DFT-PBEsol run on orthorhombic PdSn(110) surface, t_film = 9.9 Å finished: work function = 4.5 eV
mBEEF run on Sc4FeBi(001) surface in C2/c, t_film = 5.2 Å finished: work function = 3.2 eV
DFT-HSE06 run on Zr2VN2 in C2/m, (100) surface, 9.0 Å film (remark: doubtful: this k-mesh is coarse for a metal) finished: work function = 3.8 eV
r2SCAN+SOC run on Ta2Mo3(0001) surface in R-3m, t_film = 13.9 Å finished: work function = 3.8 eV
DFT-r2SCAN run on Pt4Pd5Zn4, (110) film, about 14 Å thick (on the ordered crystal's own axes), with Ir for the outermost Pt (remark: doubtful) finished: work function = 4.9 eV
DFT-r2SCAN run on Co4ZnAl5 in P4/mmm, (110) surface, 4.0 Å film finished: work function = 4.7 eV
DFT-HSE06 run on YNiAl4Ge2(11-20) surface in R-3m, t_film = 6.1 Å finished: work function = 4.3 eV
DFT-PBEsol run on LaY3In2, film with its surfaces parallel to the (110) planes, thickness ≈ 9 Å, indexed as {10-10} in the underlying hexagonal cell finished: work function = 3.5 eV
HSE06+D3(BJ) run on Ag2BrCl3 in Pm, sheet, 5 layers (remark: doubtful) finished: work function = 7.2 eV
r2SCAN+rVV10 run on Ti4NiZn(101) surface in P4/mmm, t_film = 11.4 Å finished: work function = 3.2 eV
rMS-RPBEl run on IrCu8 in I4/mmm, (100) surface, 7.6 Å film finished: work function = 4.3 eV
DFT (LDA) run on InSb2Se in R3m, free-standing 2D crystal, 2 layers thick (remark: doubtful) finished: work function = 5.4 eV